## Sr$_2$HfPtO$_6$ (No. 225)
DFT-r2SCAN results
remark: doubtful
effective mass of electrons: 0.46 m_e

## ordered Ge$_{0.5}$Si$_{0.5}$O$_2$ (No. 43), ε_[001] = -1.5%, uniaxial
DFT-r2SCAN results
effective mass of electrons: 0.50 m_e

## Ca3Ga3Si2SbO14 (P321)
TM results
effective mass of electrons: 0.42 m_e

## RbNiO$_6$I (No. 149)
TASK results
remark: doubtful
effective mass of electrons: 3.12 m_e

## C$_{16}$H$_{10}$ZnN$_4$O$_2$ (No. 2), 2 GPa
N12 results
remark: doubtful
effective mass of electrons: 5.97 m_e

## scheelite LaNbO$_4$
DFT-HSE06 results
effective mass of electrons: 1.98 m_e

## In$_3$Se$_2$S (No. 156)
optB88-vdW results
effective mass of electrons: 0.11 m_e

## SnPtS$_4$ (No. 115)
DFT-r2SCAN results
effective mass of electrons: 0.59 m_e

## Rb$_2$AuCuTe$_2$ (No. 12)
DFT-PBEsol results
effective mass of electrons: 0.30 m_e

## YOBr (R-3m), on the lattice of YOCl
rev-vdW-DF2 results
effective mass of electrons: 1.25 m_e

## Sr$_2$Nb$_2$O$_7$ (No. 36), ε_[100] = -1%, uniaxial
DFT-r2SCAN results
effective mass of electrons: 1.13 m_e

## NaSbV$_4$O$_{12}$ (No. 2), +1% biaxial strain parallel to (001)
DFT-PBEsol results
effective mass of electrons: 3.37 m_e

## CaGeTe$_2$ (No. 123)
DFT-r2SCAN results
effective mass of electrons: 0.09 m_e

## Na$_3$Cl$_2$Br (No. 164)
TPSS results
effective mass of electrons: 0.37 m_e

## Be$_2$Si$_2$P$_3$Bi (No. 5)
GLLB-SC results
effective mass of electrons: 0.24 m_e

## PbBi$_2$Te$_2$Se$_2$ (No. 10)
revTPSS results
effective mass of electrons: 0.25 m_e

## Mg$_2$LaTaO$_6$ (No. 148), ε_[11$\bar{2}$0] = +3%, uniaxial
N12 results
remark: doubtful
effective mass of electrons: 2.90 m_e

## C$_6$H$_3$F$_3$ (No. 15), 3 GPa
DFT (LDA) results
effective mass of electrons: 2.78 m_e

## ordered W$_{0.75}$Mo$_{0.25}$S$_2$ (No. 44)
r2SCAN+D3(BJ) results
remark: doubtful
effective mass of electrons: 0.57 m_e

## Zr$_2$HfSn$_2$Se$_{10}$ (No. 156)
v2-sregTM results
effective mass of electrons: 0.48 m_e

## Al$_7$P$_2$AsSb$_4$ (No. 160)
DFT-r2SCAN results
remark: doubtful
effective mass of electrons: 0.25 m_e

## K2NiF4-type Ca2GeO4 (I4/mmm), +1.5% biaxial strain in the (001) plane, other dimensions held
DFT-r2SCAN results
effective mass of electrons: 0.43 m_e

## InPO4 (P6222)
LAK results
effective mass of electrons: 0.49 m_e

## BaPdS$_2$ (No. 63), -3% (001) biaxial strain, out-of-plane dimension fixed
TASK results
effective mass of electrons: 0.64 m_e